Calculated properties

Li6S2Se [I4/mmm, tetragonal], +1.5% (001) biaxial strain, out-of-plane dimension fixed; r²SCAN; lowest optical-branch frequency at the BZ center (negative for an imaginary mode): 119.1 cm-1; average high-frequency dielectric constant: 3.738; directionally averaged long-wavelength refractive index: 1.933; birefringence (n_e − n_o): -0.004
NbTl2NaSe4 [I-42m, tetragonal]; r²SCAN; lowest optical-branch frequency at the BZ center (negative for an imaginary mode): 24.66 cm-1; average high-frequency dielectric constant: 6.901; directionally averaged long-wavelength refractive index: 2.627; birefringence (n_e − n_o): -0.237
AuKSe2 [P4/mbm, tetragonal], -1% (100) biaxial strain; PET-MAD-S 1.6 (machine-learned potential); lowest optical-branch frequency at the BZ center (negative for an imaginary mode): 23.21 cm-1
AlIn5Sb6 [R3, rhombohedral]; SevenNet-0 (machine-learned potential); lowest optical-branch frequency at the BZ center (negative for an imaginary mode): 38.08 cm-1
ZnYSbO [P4/nmm, tetragonal]; MACE-MPA-0 (machine-learned potential); lowest optical-branch frequency at the BZ center (negative for an imaginary mode): 41.50 cm-1
Al2Ga3N5 [I-4m2, tetragonal]; HSE06; lowest optical-branch frequency at the BZ center (negative for an imaginary mode): 142.3 cm-1
CuNiRuTa [Pmmm, orthorhombic], -0.8% (001) biaxial strain; HSE06; lowest optical-branch frequency at the BZ center (negative for an imaginary mode): 129.3 cm-1
ScSr2 [I4/mmm, tetragonal]; MACE-MPA-0 (machine-learned potential); lowest optical-branch frequency at the BZ center (negative for an imaginary mode): 79.02 cm-1
NiCuO2 [C2/m, monoclinic], -0.5% (001) biaxial strain; r²SCAN (remark: doubtful); lowest optical-branch frequency at the BZ center (negative for an imaginary mode): 145.4 cm-1
AuAg2 [I4/mmm, tetragonal]; HSE06; lowest optical-branch frequency at the BZ center (negative for an imaginary mode): 75.12 cm-1
LaClBrI [R3m, rhombohedral]; BEEF-vdW; lowest optical-branch frequency at the BZ center (negative for an imaginary mode): 58.60 cm-1
MoNbZr [P3m1, trigonal]; r²SCAN; lowest optical-branch frequency at the BZ center (negative for an imaginary mode): 152.7 cm-1; phonon-limited in-plane resistivity ρ_ab at 300 K: 27.06 μΩ cm; e-ph resistivity at 300 K (I ∥ c): 19.07 μΩ cm; electron-phonon interaction constant lambda: 0.808; mean free path l_e of conduction electrons at 300 K: 3.968 nm
PdNbGe [P63/mmc, hexagonal]; GGA-PBEsol; lowest optical-branch frequency at the BZ center (negative for an imaginary mode): -72.70 cm-1
V3In [Pm-3n], at 6 GPa; HSE06; lowest optical-branch frequency at the BZ center (negative for an imaginary mode): -53.73 cm-1
ZrLi2K2Se4 [C2/m, monoclinic]; GGA-PBEsol; lowest optical-branch frequency at the BZ center (negative for an imaginary mode): 61.09 cm-1
MoNbTiP3 [R3, rhombohedral]; PET-MAD-S 1.6 (machine-learned potential); lowest optical-branch frequency at the BZ center (negative for an imaginary mode): 193.8 cm-1
LuCaNaH6 [P-6, hexagonal], P = 10 GPa; HSE06; lowest optical-branch frequency at the BZ center (negative for an imaginary mode): 86.19 cm-1
AuK4RbSb2 [R-3m, rhombohedral]; GGA-PBEsol; lowest optical-branch frequency at the BZ center (negative for an imaginary mode): 36.84 cm-1
Sc2TlO4F [C2/m]; SevenNet-0 (machine-learned potential); lowest optical-branch frequency at the BZ center (negative for an imaginary mode): -165.2 cm-1
NbSbP2O10 [P4mm, tetragonal]; r2SCAN+D3(BJ)-ATM; lowest optical-branch frequency at the BZ center (negative for an imaginary mode): -92.31 cm-1; average high-frequency dielectric constant: 3.690; directionally averaged long-wavelength refractive index: 1.921; birefringence (n_e − n_o): 0.018
InTl3K2Br6 [C2, monoclinic], +1.5% (001) biaxial strain, out-of-plane dimension fixed; r²SCAN; lowest optical-branch frequency at the BZ center (negative for an imaginary mode): 14.97 cm-1; average high-frequency dielectric constant: 3.777; directionally averaged long-wavelength refractive index: 1.944
BeHg3S2Se2 [Fmm2], -1% biaxial strain in the (001) plane; HSE06; lowest optical-branch frequency at the BZ center (negative for an imaginary mode): 27.15 cm-1
CuAgBa2 [R3m, rhombohedral]; HISS; lowest optical-branch frequency at the BZ center (negative for an imaginary mode): 46.12 cm-1
Sc3LaS4 [Pm-3m, cubic]; MACE-MPA-0 (machine-learned potential); lowest optical-branch frequency at the BZ center (negative for an imaginary mode): 69.70 cm-1